Calculations on an O atom (bonded to 2 In and 2 Zn at 2.02 to 2.20 Å) in amorphous phase of InGaZnO4 (3 K/ps quench) (melt-quench model no. 3, without defects) with r²SCAN (remark: such values missed their lab check; a learned potential made the glass) yield a ¹⁷O NMR quadrupolar coupling parameter C_Q of 1.43 MHz and an EFG asymmetry parameter η of 0.51.